Computed values

Q: What does r²SCAN give for Al2Ag2Se3Te in C2 (-1% biaxial strain parallel to (001))?
A: The volume is 25.8 Å³/atom.

Task: estimate the PET-MAD-S 1.6 (machine-learned potential) result for BiNa2Cs in Pmmn.
Answer: volume 41.3 Å³/atom

Q: What does r²SCAN give for Al4In3P4As3 in R3m (P = 4 GPa)?
A: The volume is 22.6 Å³/atom.

Task: estimate the PET-MAD-S 1.6+D3(BJ) (machine-learned potential) result for Ag4NaCl5 in I4/mmm.
Answer: volume 21.1 Å³/atom

Q: What does GGA-PBEsol give for SnAl2Fe3 in P-3m1?
A: The volume is 12.5 Å³/atom.

Q: What does GFN1-xTB (tight binding) give for Si5C in P3m1?
A: The volume is 18.3 Å³/atom.

Q: What does r²SCAN+SOC give for Pt2Ge2TeS in P21 (P = 10 GPa)?
A: The volume is 17.8 Å³/atom.

Q: What does GGA-PBEsol give for PbSnSi2O8 in C2/m?
A: The volume is 10.4 Å³/atom.

Q: What does GGA-PBEsol give for ordered PtSe0.75S0.25 in I-42m?
A: The volume is 20.5 Å³/atom.

Task: estimate the BEEF-vdW result for AuAl in Cm.
Answer: volume 17.3 Å³/atom

Q: What does HSE give for SnSi2CGe2 in Imm2?
A: The volume is 19.1 Å³/atom.

Q: What does HSE give for Ga2Ni4ZrY in P-6m2?
A: The volume is 15.3 Å³/atom.